## Al(CH$_{3}$)$_{2}$BrCl* → Al(CH$_{3}$)$_{2}$Br* + Cl* on Al/Sc-terminated Al$_{3}$Sc(111)
RPBE//rev-vdW-DF2 results
activation energy from the adsorbed reactant: 0.24 eV